rev-vdW-DF2//r2SCAN+rVV10 run on dicobalt hexacarbonyl tert-butylacetylene adsorbed on hydroxylated rutile SnO2(110), with 4.7 terminal OH and 4.7 bridging OH per nm², molecularly adsorbed at 0.78 per nm² (remark: not checked against measurements; depends on the slab's thickness) finished: adsorption energy (negative if bound) = -0.74 eV